Computed values

| Crystal | Symmetry | System | Method | Remark | Result |
|---|---|---|---|---|---|
| Hf7TiZn2Ge2C4 | No. 8 | closely spaced impurity pair | PET-MAD-S 1.6 (machine-learned potential) | - | energy change ΔE on forming the pair from isolated defects -0.077 eV |
| HfNi2B2 | No. 139 | neutral antisite Ni on the B sublattice, simulation box of 25 atoms | r2SCAN+rVV10 | - | mean density of states in a window of roughly ±0.4 eV centred on EF 0.543 states/eV per atom |
| GaAl4N2As3 | No. 160 | (11-20) facet, film thickness 3.7 Å | HISS | doubtful: the cells may differ in a second way, such as a distortion that only some of them made, so their differences needn't come from the stated change | computed energy gap 2.8 eV |
| vacancy-ordered double perovskite Rb2ZrCl6 | Fm-3m | neutral Cl interstitial, 36-atom cell | RS-DDH | doubtful | computed maximum gap around the Fermi energy 2.960 eV |